Calculated properties

Compound	Symmetry	Theory	Result
orthorhombic CoPO4	Cmcm, orthorhombic	r2SCAN+U	average atomic basin volume of cobalt from Bader analysis 7.8 Å³; average atomic basin volume of phosphorus from Bader analysis 2.8 Å³; average atomic basin volume of oxygen from Bader analysis 13.3 Å³
monoclinic Fe6O7F5	Pm, monoclinic	HSE06	max abs(m) in Fe atomic spheres 3.97 μB; max abs(m) in O atomic spheres 0.14 μB
triclinic C13H8CuN4O6	P-1, triclinic	r2SCAN+rVV10	V/N 9.7 Å³ per atom
Sr2CuAsP	Pmmn	r2SCAN+rVV10	bulk elastic modulus 55 GPa